Computed values

crystal	space group	method	result
tetragonal Sc$_2$Ni$_2$Sn	P4/mbm	DFT-r2SCAN	Ni quadrupolar coupling constant C$_Q$ (absolute value) 28.4 MHz; max. NQR freq. (Ni) 14.8 MHz; EFG V$_{zz}$ (Sn) 13.6 ×10²¹ V/m²; asymmetry parameter of the electric field gradient at Sn 0.00
orthorhombic Pd$_2$Cu$_5$Zn	Pbam	DFT-r2SCAN	Zn quadrupolar coupling constant C$_Q$ (absolute value) 10.9 MHz; max. NQR freq. (Zn) 3.26 MHz
Li2BaMg2Ge2	R-3m	DFT-r2SCAN	Ba quadrupolar coupling constant C$_Q$ (absolute value) 35.9 MHz; max. NQR freq. (Ba) 18.0 MHz; EFG V$_{zz}$ (Mg) -0.40 ×10²¹ V/m²; asymmetry parameter of the electric field gradient at Mg 0.00; Mg quadrupolar coupling constant C$_Q$ (absolute value) 1.95 MHz; max. NQR freq. (Mg) 0.584 MHz
trigonal AcFePuO$_6$	P312	r2SCAN+U	O quadrupolar coupling constant C$_Q$ (absolute value) 2.10 MHz; max. NQR freq. (O) 0.564 MHz